{"formula": "H interstitial near the nitrided SiO₂/4H-SiC interface on the polar faces", "case": "4.9 Å into the 4H-SiC from interface 1, the Si face, (0001), of 4H-SiC against nitrided SiO2, bonded to 1 C + 1 Si at charge +1, bonded to 2 Si at charge -1", "xc": "r²SCAN", "remark": "one site in one model; a metastable level in HSE06; its depth differs with its charge; the same calculation in HSE06 missed its lab check", "ε(0/-1) − E_VBM, 4H-SiC [eV]": 0.87}